Simulation summary

With PBEsol ΔSCF on r2SCAN+rVV10 geometries, we obtain for a Ru atom (in a molecule with no bond to the surface; bonded to 10 C) of intact adsorbed RuCp2 on am-SiO₂ with a surface OH concentration of 4.1 per nm² (coverage 0.69 per nm²) (remark: not checked against measurements; one small patch, and a learned potential made the glass; the surface is metastable, as it has a lower form; less sure for a transition metal in a compound) a core-level Ru 3d5/2 binding-energy shift (relative to Ru bonded to 10 C in gaseous RuCp2) of 0.24 eV. With LDA, we obtain for cerium-doped Pca2_1 ZrO₂ (12.5% of cation sites) with the dopants filling neighbouring cation planes perpendicular to the polar c axis successively (stress-free, Zr28Ce4O64 cell, uniform polarization reversal with the polar and spacer layers swapping roles) (remark: not checked against measurements) a polarization switching barrier of 9.1 meV per formula unit, a ΔE between final and initial polarization states, E_final − E_initial, with dopants kept on their original sites of -0.1 meV per formula unit and a P_s = ΔP/2 along the c axis of 48.2 μC/cm2. With rev-vdW-DF2 with HSE06 band edges, we obtain for arsenic-site boron in zinc-blende InAs in F4̄3m (with the pure elements as reservoirs) (remark: not checked against measurements) an E_form (E_F at midgap) of 3.15 eV and a ground-state defect charge for E_F − E_V = E_g/2 of -1 e. With HSE06 on r2SCAN+rVV10 geometries, we obtain for P42/nmc-phase Hf₀.₅Zr₀.₅O₂ whose cation sites are 18.8% Fe and whose O sites are 4.69% vacant, the vacancies compensating the dopant (stress-free, one quasi-random Hf13Zr13Fe6O61 cell) (remark: not checked against measurements; the tetragonal cell is distorted, and is tetragonal only on average) a theoretical energy band gap (counting any defect levels) of 3.55 eV. With rev-vdW-DF2, we obtain for BHOC(CH₃)(CHC(CH₃)(O))* → acac* + BH* on Ir(211) (acac: acetylacetonate) (remark: this method missed its lab check) an energy barrier for the surface reaction from the adsorbed initial state of 0.84 eV. With r2SCAN+rVV10//rev-vdW-DF2, we obtain for adsorbed WF₂ + adsorbed H → adsorbed WF + adsorbed HF on Si-terminated tetragonal WSi₂(112) (remark: the same calculation in rev-vdW-DF2 missed its lab check; the saddle is only one stage's, and another may be higher; DFT didn't follow the whole path) an E_a relative to separately adsorbed reactants of 1.34 eV. With r2SCAN, we obtain for an O atom (bonded to 1 In, 1 Ga and 1 Zn; 2.74 Å from the defect) (the lower in coupling of 2 such) at an O vacancy (charge +2; the missing O was bonded to 1 In and 2 Ga; nearest metals In at 2.0 Å, Ga at 2.6 Å, Ga at 2.7 Å, Zn at 3.1 Å and Zn at 3.3 Å) in amorphous multicomponent oxide with In, Ga and Zn cations in a mole ratio of 2:1:1 (remark: such values missed their lab check; a learned potential made the glass) a ¹⁷O quadrupolar coupling constant C_Q of 4.62 MHz and an asymmetry parameter of the nuclear quadrupole interaction of 0.81. With CCSD(T)//ωB97X-D3(BJ), we obtain for gaseous AgI (name: silver monoiodide) (remark: includes a large, rough spin-orbit shift) an IE_v of 8.66 eV. Calculations on the aqueous cleavage of the Sn-O bond of Sn(OH)3-OIn(OH)2(H2O) (a cluster model of an oxide of In, Ga, Zn or Sn, such as IGZO or ITO) by H2O2 (keeping its O-O bond) (3 further explicit waters, etchant at 1 mol/L, a path on which the metal first binds the new group) with ωB97M-V/SMD//B3LYP-D4 (remark: this method missed its lab check; includes the metal's uptake of water; the metal may hold too few waters; forms with a further bridge, which can be much lower, were left out) yield an electronic energy change on forming the reactant complex from the isolated reactants of -143.8 kJ mol⁻¹, a TS1 electronic energy relative to the free reactants (Sn-O bond forms) of -144.3 kJ mol⁻¹, a ΔE_elec of Int1 (incoming non-aqua ligand coordinated to the metal, bond not yet cleaved) relative to infinitely separated reactants of -162.0 kJ mol⁻¹, an electronic energy of TS2 (H transfer) relative to the separated reactants of -160.1 kJ mol⁻¹, a second-intermediate electronic energy (bond not yet cleaved, incoming non-water group coordinated to the metal, zero at infinitely separated reactants) of -165.3 kJ mol⁻¹ and a ΔE_el of the Sn–O bond-breaking transition state TS3 vs. separated reactants of -128.5 kJ mol⁻¹. Calculations on the reaction Al(Me2amd)2* + F* + H(Me2amd)(g) → Al(Me2amd)3* + HF(g) (Me2amd = N,N'-dimethylacetamidinate) at a top Al atom (originally bonded to 2 O and 2 F) on non-crystalline Al₂O₃ with 7.2 F atoms per square nanometre (1.11 nm² cell) with RPBE//r2SCAN+rVV10 (remark: not checked against measurements; crowded by its periodic images; one patch of a glass that a learned potential made; the surface is metastable, as it has a lower form) yield a ΔE_uptake of the ligand of 1.54 eV. With harmonic transition-state theory on RPBE//rev-vdW-DF2, we obtain for the reaction Ti(CH3)Cl3* + AlCl2* → Ti(CH3)Cl2* + AlCl3* on Al-terminated γ-TiAl(110) (remark: may include the slab's own magnetism) a 300 °C reverse rate constant per site at unit coverages, log10(k/s⁻¹) of 9.7. With ωB97M-V//ωB97X-D3(BJ), we obtain for gaseous As2H4 (name: diarsane) an E(cation, optimized) − E(cation, neutral geometry) of -0.25 eV. Calculations on SiClCH₃(ads) → SiCH₃(ads) + Cl(ads) on the Ru(0001) surface with RPBE//rev-vdW-DF2 yield an energy barrier for the surface reaction from the adsorbed initial state of 0.06 eV. With ωB97M-V without VV10//ωB97X-D3(BJ), we obtain for gaseous VOCl (name: chlorooxovanadium) (remark: not checked against measurements) a static electronic polarizability (α_xx + α_yy + α_zz)/3 of 6.85 Å³. With CCSD(T)//ωB97X-D3(BJ), we obtain for the gas-phase dissociation InMe2(SiH3) → InMe(SiH3) + CH3 (remark: not checked against measurements) a dissociation energy at 0 K of 2.68 eV. Calculations on Ta((CH3)3CN)(N(CH3)2)3(NH) adsorbed on N-terminated ε-TaN(10-11) with rev-vdW-DF2 yield an adsorbate net charge from Bader charge analysis of -1.13 e, an adsorption-induced work function change at a coverage of one adsorbate per 1.96 nm² of -0.54 eV and a top harmonic vibrational frequency of the adsorbed species of 3357 cm^-1. Calculations on the gas-phase reaction WCl6 → WCl5 + Cl with a collision-limit estimate on r2SCAN-D4//PBE0-D3(BJ) (remark: not checked against measurements; spin-orbit coupling is treated only roughly) yield a maximum possible log10 k∞ at 200 °C, k∞ in s⁻¹ of -8.6, a maximum possible log10 k∞ at 300 °C, k∞ in s⁻¹ of -4.0 and a maximum possible log10 k∞ at 400 °C, k∞ in s⁻¹ of -0.8. Calculations on oxygen-site fluorine in baddeleyite-type HfO₂ (charge 0, spin 1/2, on the O site with 3 Hf at a mean 2.08 Å, about C1 symmetry, nucleus: F with 3 Hf at 2.18 to 2.26 Å and 1 O at 2.48 Å, part of the defect, 2.21 Å from the atom with the most spin) with HSE06 (remark: in a test radical the isotropic part was over 25% off the all-electron value) yield a smallest-magnitude ¹⁹F HFC tensor principal component of 6.12 MHz, a ¹⁹F hyperfine A-tensor eigenvalue with the second-largest absolute value of 7.47 MHz, a ¹⁹F hyperfine A-tensor eigenvalue with the largest absolute value of 22.0 MHz and a core spin-polarization component of the ¹⁹F isotropic HFCC of -1.71 MHz. Calculations on gaseous ReOCl3⁻ (doublet, anion of: trichlorooxorhenium) with ωB97X-D3(BJ) yield a largest chlorine–rhenium–oxygen bond angle of 116 degrees. With r2SCAN-D4//rev-vdW-DF2, we obtain for solid Ni(C4H7N2O2)2 (C4H7N2O2 has SMILES CC(=N[O-])C(C)=NO) (molecular crystal, space group C2/c) (remark: the same calculation in rev-vdW-DF2 missed its lab check on differences between like compounds; the crystal has an imaginary mode) a static sublimation energy without vibrational contributions of 150.9 kJ mol⁻¹, a latent heat of sublimation at 298 K of 144.8 kJ mol⁻¹ and a D4 vdW part of the vibrationless sublimation energy of 73.9 kJ mol⁻¹. Calculations on the dissociation of an isolated InFBr molecule into InBr and F⁻ upon capture of a free electron with PBE0-D3(BJ)//ωB97X-D3(BJ) (remark: not checked against measurements) yield a 0 K thermochemical threshold energy of -0.49 eV. Calculations on the reaction Si-O + NH3 → Si-NH2 + H-O of one molecule with one Si-O bond in amorphous phase of Al₂SiO₅ (at one 1.61 Å bond picked as typical, with the attacked Si bonded to 4 O, and the leaving O to 1 Si and 1 Al at an angle of 150° to the bond) with PBE0-D3(BJ) on r2SCAN+rVV10 geometries (remark: barely checked against measurements; a learned potential made the glass; other bonds change too; probably about 0.2 eV too low, to judge by coupled cluster on molecules; the search is unsure in glasses with a metal; the highest of 2 saddles; the attacked bond doesn't fully break; a higher saddle may lie on the way) yield a transition state energy E_TS (referenced to the free gas and pristine glass) of 2.40 eV. Calculations on LiMgPdSb in F-43m (r2SCAN structure) with r2SCAN (remark: the lattice has imaginary phonons at 295 K in one or more functionals) yield a G/A (ballistic) across (001) of 0.120 ×10¹⁵ S/m², a G/A (ballistic) across (110) of 0.119 ×10¹⁵ S/m² and a G/A (ballistic) across (111) of 0.120 ×10¹⁵ S/m². Calculations on an O atom (bonded to 2 In and 1 Ga; 2.74 Å from the defect) at an O vacancy holding one H (charge -1; as H on metal; the missing O was bonded to 1 In, 1 Ga and 2 Zn; nearest metals In at 1.4 Å, In at 2.1 Å, In at 2.1 Å, Zn at 3.0 Å and Ga at 3.4 Å) in amorphous multicomponent oxide with In, Ga and Zn cations in a mole ratio of 4:2:3 with LAK on r2SCAN geometries (remark: such values missed their lab check; a learned potential made the glass; metals trap two of the electrons, and in HSE06 such forms are almost never as stable as charge +1) yield a ¹⁷O quadrupolar coupling constant C_Q of 4.54 MHz.